HSE06+D3(BJ) gives Sb2OSe2 [C2/m] (remark: doubtful) a hole mass (harmonic mean over directions) of 0.643 m_e.
rVV10 gives NbWSe4 [Cm] (cell parameters taken from NbWTe4) a density of states within about 0.2 eV of the Fermi level of 0.598 states/eV per atom.
r²SCAN gives Zr2Cu3Si [R-3m] a density of 7.409 g/cm³, a mean distance to the nearest neighbour of 2.649 Å, a lattice constant a of 5.040 Å, a lattice constant c of 12.26 Å and a mean distance from the Cu site to its 12 nearest neighbours of 2.732 Å.
r²SCAN predicts that SrSnS3 [Pnma] has a volume of 23.9 Å³/atom.